B1 indium mononitride by DFT-PBE => formation energy 0.3 eV/atom [observed: InN (wurtzite, P63mc): formation enthalpy -21 kJ/mol (298 K)]
CuSnP2 [#122] by DFT (LDA) (remark: doubtful: it includes the strain energy of another functional's geometry) => formation energy 0.0 eV/atom